DFT results

compound & space group & system & theory & remark & log10 of the solubility in Ar atoms per host atom (100 °C) & log10 of the solubility in Ar atoms per host atom (400 °C) & log10 of the solubility in Ar atoms per host atom (800 °C) \\
\hline
Pd & No. 225 & interstitial Ar, Ar displaces one Pd atom and takes its lattice site, in equilibrium with Ar at 1 bar, neglecting compound formation & DFT (r2SCAN) & not checked against measurements; run without spin, though r2SCAN would give the crystal moments; the small cell strains the interstitial, raising its energy & -118.6 & -68.0 & -44.5 \\
HfN & No. 225 & interstitial Ar, Ar displaces one N atom and takes its lattice site, in equilibrium with Ar at 1 bar, neglecting compound formation & r2SCAN+rVV10 on rescaled r2SCAN geometries & not checked against measurements; the small cell strains the interstitial, raising its energy & -192.7 & -109.8 & -71.4 \\